r2SCAN predicts that the Te_O defect in alpha-quartz silica (space group P3221, no. 154) (M_tot = 2 μ_B at q = +2, M_tot = 1 μ_B at q = +1, metastable state at q = +2) (remark: one vibration describes it poorly; from an extrapolated curve; such values missed their lab check) has a HR factor, q = +2, starting at the q = +1 geometry of 36.